## wolfram (W) [Im3̄m, #229], interstitial N diffusion, P_N₂ = 1 bar, hypothetical dilute solution with compound formation suppressed
RPBE + harmonic transition-state theory on rescaled r²SCAN geometries and vibrations results
remark: the same calculation in r2SCAN missed its lab check on diffusivities
log10 P (permeability in atoms/m/s, T = 100 °C): -16.1
log10 P (permeability in atoms/m/s, T = 400 °C): -0.9
log10 P (permeability in atoms/m/s, T = 800 °C): 6.2

## gas-phase negative ion formation via e⁻ + SiHClI₂ → SiHI₂⁻ + Cl
CCSD(T)//ωB97X-D3(BJ) results
remark: not checked against measurements
thermochemical onset at 0 K: 1.64 eV

## F⁺ fragment ion production via e⁻ + SiF₃(OSiH₃) → SiF₂(OSiH₃) + F⁺ + 2e⁻ in the gas phase
ωB97M-V//ωB97X-D3(BJ) results
remark: not checked against measurements
thermochemical onset at 0 K: 24.49 eV

## the reaction CHCC(O)CHC* → CCHCO* + CHC* on Ir(211)
RPBE//rev-vdW-DF2 results
remark: not checked against measurements
ΔE_rxn (species adsorbed separately): -0.56 eV

## cation-deficient wurtzite AlN with 2.08% of cation sites vacant to compensate Hf on 6.25% of cation sites, (0001) layer biaxially strained by +1%, one Al₄₄Hf₃N₄₈ quasirandom cell, no configurational averaging
r²SCAN+rVV10 results
remark: not checked against measurements
clamped static relative permittivity perpendicular to the c axis: 8.39
static dielectric constant parallel to c at constant strain, ε_∥^S: 10.29

## SrNi2Ge [P63/mmc]
HSE06 results
remark: not checked against measurements
total Fermi surface area, summed over both spins: 28.5 Å⁻²
average Fermi velocity: 8.04 ×10⁵ m/s
Fermi-level DOS per atom: 0.430 states/(eV atom)

## clean TaC(100) surface with an adsorbed Ru_4 cluster, unreacted adsorbed state
r²SCAN+rVV10 results
remark: this method missed its lab check; its magnetic state differs between methods
energy of the heaped or upright form less the flat-lying form: 0.78 eV

## alpha-quartz germanium oxide, point defect Asᵢ, at the chemical-potential limit giving the lowest formation energy, Δμ(As) = 0 eV (elemental reference)
r²SCAN with HSE06 band edges results
remark: a lower state may be missing; not checked against measurements
ΔE_f(q = +1) with the Fermi energy at the VBM: -0.51 eV
ΔE_f(q = 0) with the Fermi energy at the VBM: 3.85 eV
ΔE_f(q = -1) with the Fermi energy at the VBM: 7.90 eV
defect formation energy E^f for a mid-gap Fermi level: 2.23 eV